DFT results

At the SCAN level, a neutral Fe monovacancy (V(Fe)) in La₂Fe₂GeSi (space group P4mm, #99) (24-atom cell) shows a density of states within about 0.4 eV of the Fermi energy of 0.811 states/eV per atom. According to r2SCAN, a P-on-S substitution (P(S)) (next to 3 W) in a sheet of TaW₂SnS₈ (1 in 32) has a density of states within about 0.4 eV of the Fermi energy of 0.282 states/eV per atom. According to HISS, a (100)-oriented Sc₄Bi₂O surface (space group I4/mmm, #139) (10.7 Å film) (remark: doubtful: it includes the strain energy of another functional's geometry) has a specific surface energy of 0.9 J m-2. At the SCAN+rVV10 level, a Si-on-Bi substitution (Si(Bi)) (site 2 of 2) in SrPdBi₂O₆ (space group R3, #146) (1 in 8) shows a total spin moment ms of the cell of 1 μB and a largest on-site spin moment of 0.217 μB. According to MACE-MPA-0 (machine-learned potential), CaCu₃Ge₄O₁₂ (space group Im3̄, #204) has a bulk elastic modulus of 186 GPa. According to r2SCAN, a (101̄0)-oriented Mg₂PdGa₃ surface (space group P6₃/mmc, #194) (9.0 Å film) has a specific surface energy of 0.7 J m-2. According to r2SCAN, a neutral Hf monovacancy (V(Hf)) (next to 6 N) in Hf₃Ti₂C₂N₃ (space group R3̄m, #166) (40-atom cell) has a mean outward relaxation of the nearest neighbours around the defect of 0.097 Å and a largest displacement magnitude among host-lattice atoms of 0.108 Å. According to r2SCAN, the (001) surface of VW2 (space group I4/mmm) (4.6 Å film) has a density of states within about 0.2 eV of the Fermi energy of 1.137 states/eV per atom. At the TM level, thortveitite-type Sc₂Ge₂O₇ (space group C2/m, #12) (remark: doubtful: it includes the strain energy of another functional's geometry) shows a formation enthalpy of -2.6 eV per atom. According to r2SCAN, Hg₂MgBe₂Se₃Te₂ (space group Cm, #8) has a mean atomic volume of 26 Å³/atom. According to HSE06, a (100)-oriented CdZn₄S₄Se surface (space group I4̄m2, #119) (3.9 Å film) has a calculated Eg (direct) of 3.422 eV. According to PBEsol, As substituting for P (next to 4 In) in In2AlN2P (space group Pm) (1 in 4) has a substitution energy E_sub of 0.5 eV. According to r2SCAN, a (110)-oriented RhCu₄Al₅ surface (space group P4/m, #83) (13.9 Å film) has a mean nearest-neighbor separation of 2.516 Å, a distance between the top and bottom atomic planes of the slab of 12.85 Å and a closest atom–atom distance of 2.452 Å. At the PBEsol level, Cu substituting for Hg in MgHgZn2S4 (space group I-42m) (1 in 4) (remark: doubtful) shows a total spin moment ms of the cell of 0.398 μB and a largest on-site spin moment of 0.149 μB. According to rVV10, a neutral Te vacancy (site 4 of 4) in AuGaTe2 (space group P1) (32-atom cell) has a mean outward relaxation of the nearest neighbours around the defect of -0.016 Å and a largest displacement magnitude among host-lattice atoms of 1.000 Å. According to r2SCAN-L, neutral Si on the W site (Si(W)) in NbWSiC₃ (space group P3m1, #156) (24-atom cell, from the pure elements) (remark: doubtful: it includes the strain energy of another functional's geometry) has an energy of formation of -0.8 eV. According to PBEsol, a (112̄0)-oriented ordered Cd₀.₈Zn₀.₂O surface (space group R3m, #160) (5.2 Å film) has a specific surface energy of 0.8 J m-2. At the HSE06 level, a (111) film of YbSn₃ (about 11 Å thick) (remark: 4f levels left out) shows a calculated E_gap of 0.0 eV. According to HSE12s, a (100)-oriented La₃NiCu₃ surface (space group C2/m, #12) (10.0 Å film) has a workfunction of 3.0 eV. According to SG4, CaPtSn (space group P-62m) (remark: doubtful: it includes the strain energy of another functional's geometry) has a formation enthalpy of -0.9 eV per atom. According to PET-OMat-S (machine-learned potential), the (110) surface of MgPdAuZn (space group F-43m) (6.6 Å film) has a specific surface energy of 0.9 J m-2. At the HSE06 level, ScAuZnIn (space group F4̄3m, #216) (remark: doubtful: it includes the strain energy of another functional's geometry) shows a formation enthalpy of -0.5 eV per atom. At the r2SCAN+SOC level, a neutral Ir monovacancy (V(Ir)) (8-fold site) in MgIr₂Sn₂ (space group Pmmn, #59) (30-atom cell) shows a density of states within about 0.4 eV of the Fermi energy of 0.355 states/eV per atom. At the LDA+U level, a (110)-oriented K₂PuCl₆ surface (space group C2/m, #12) (11.7 Å film) shows a magnetization M of 0.4 μ_B/atom.